Simulation summary

V_O in a-In-Ga-Zn-O (In:Ga:Zn = 1:4:1), O environment 2Ga + 1Zn, 7-site mean | HSE06 (remark: a learned potential made the glass; not checked against measurements) | minimum single-hop barrier for vacancy migration, q = +2 0.82 eV
substitutional F on the O site in amorphous In-Ga-O (In:Ga = 2:1), avg. over sites | HISS (remark: a learned potential made the glass; not checked against measurements; a lower hop is often missed; one hop doesn't show how mobile it is; the sites that gave a value needn't be typical) | smallest single-hop migration energy barrier for F at charge +1 1.46 eV